First-principles data

Q: What does r2SCAN with HSE06 band edges give for interstitial Y in YVO4 [I41/amd] (remark: further charges may be stable)?
A: The zero-phonon transition energy for hole capture by the q = +2 defect is 2.75 eV, the relaxation energy for hole capture in charge state +2 is 0.98 eV, the peak emission energy E_em for hole capture at charge +2 (if radiative) is 1.78 eV and the photoluminescence linewidth at 300 K for recombination of a valence-band hole with the defect in charge state +2 is 0.67 eV.